We ran r2SCAN on ScBi₂SbSe₆ [Cm] and found that its reciprocal of the direction-averaged inverse hole effective mass is 0.655 m_e. We ran LDA on Bi₂Te₃ [Pnma] and found that its reciprocal of the direction-averaged inverse hole effective mass is 0.196 m_e. In the lab, Bi2Te3 (R-3m) shows a hole mass of 0.21 m_e (300 K). When BaPbCa₂SbBiS [I4mm] is calculated with rSCAN, the reciprocal of the direction-averaged inverse hole effective mass is 0.305 m_e. When MgGeF₄ [P1] is calculated with HSE06 (remark: doubtful), the reciprocal of the direction-averaged inverse hole effective mass is 2.949 m_e. When SrCaGe₄O₁₀ [P1] is calculated with PBEsol, the reciprocal of the direction-averaged inverse hole effective mass is 2.717 m_e, the 50th-percentile optical transition energy is 9.498 eV and the energy of mixing ΔE_mix (reference states: CaGe₂O₅ and SrGe₂O₅, both in space group P1̄) is 1.493 meV/atom. When CsTl₂NbTe₄ [I4̄2m] is calculated with PBEsol, the reciprocal of the direction-averaged inverse hole effective mass is 0.450 m_e, the VRH shear modulus G is 5.93 GPa, the modulus of elasticity (Hill average) is 15.88 GPa, the elastic stiffness constant C11 is 41.82 GPa and the elastic stiffness constant C12 is 9.79 GPa. We ran r2SCAN on Fe₃In₂Si₃ [P1̄] (remark: doubtful: the gap is so narrow that the bands may be inverted) and found that its reciprocal of the direction-averaged inverse hole effective mass is 0.604 m_e. When a 2D form of ZrSnSSe₃ [Pm] (2 layers thick) is calculated with r²SCAN+D3(BJ), the reciprocal of the direction-averaged inverse hole effective mass is 0.306 m_e.